DFT results

Crystal & Space group & Case & Theory & Remark & Calculated VBM–CBM gap [eV] \\
\hline
Pb7 Se8 Sn1 & Fm3̄m, no. 225 & biaxial ε_∥ = +0.5%, (001) plane & r2SCAN-L & - & 0.31 \\
CoPtFe6 & P-6m2 & - & PBEsol & not the ground state & 0.00 \\
Al1 Mn1 Ni1 Rh1 & Pmmm, no. 47 & - & HISS & doubtful: it relaxed to a cell whose proportions differ from the given one's by over 8% & 0.00 \\
C₁₀H₈N₆ & P2₁, no. 4 & at 1.5 GPa & HLE16 & - & 3.88 \\
LaZnGeI & R-3m & +3.6% biaxial strain in the (0001) plane, other dimensions held & vdW-DF-C09 & - & 0.42 \\
C8H4As2 & P21/c & at 2 GPa & HSE06+D3 & - & 1.75 \\
Na1 Pd1 Sb1 & P6₃/mmc, no. 194 & - & HSE06 & - & 0.00 \\
Ag2CdSnSTe3 & Cc & - & PBEsol & doubtful: the gap is so narrow that the bands may be crossed or inverted & 0.06 \\
Ca1 Ir1 La1 Zn1 & Amm2, no. 38 & uniaxial strain ∥ [001]: -0.75% & HSEsol+SOC & - & 0.00 \\
Pt2Al3 & P-3m1 & +1.5% shear strain between [0001] and [1-100] & HSE03 & - & 0.00 \\
Ag3 La3 Sb4 & I4̄3d, no. 220 & constrained to the La₃Au₃Sb₄ lattice & evGW@r2SCAN & - & 0.97 \\
Ag1 Ni2 Pt2 Ru3 & Amm2, no. 38 & - & HSE06 & - & 0.00 \\
V2Pb & I4/mmm & - & PBEsol & - & 0.00 \\
Bi1 La1 O6 Pb2 & C2/m, no. 12 & constrained to the Ba₂LaBiO₆ lattice & HSE06 & - & 2.36 \\
HfTaS2Se2 & C2/m & -2.25% biaxial strain in the (100) plane & HSE06+D3(BJ) & - & 0.00 \\
Ni1 Pt1 Ru4 Ta2 & P4/mmm, no. 123 & - & AM05 & - & 0.00 \\
Co3 Ge1 Mn2 & P6₃/mmc, no. 194 & - & PBEsol & - & 0.00 \\
RbGaP & C2/m & - & HSE06 & - & 1.05 \\
Nb1 Se2 Te2 W1 & P3m1, no. 156 & biaxial ε_∥ = +0.5%, (0001) plane & r2SCAN+rVV10 & - & 0.00 \\
BaMgAgGa & R3m & at 1.5 GPa & v2-sregTM & - & 0.00 \\
BaLi2Ga & R-3m & on the lattice of BaCu2Ga & HSE06 & - & 0.00 \\
Hf2 Ir1 Ru1 & Fm3̄m, no. 225 & - & rev-vdW-DF2 & - & 0.00 \\
Co2NiCu & P21/m & - & SOGGA & - & 0.00 \\
C₂₀H₁₆Br₄FeS₈Se₈ & P1̄, no. 2 & - & HSE06+D3(BJ) & - & 0.00 \\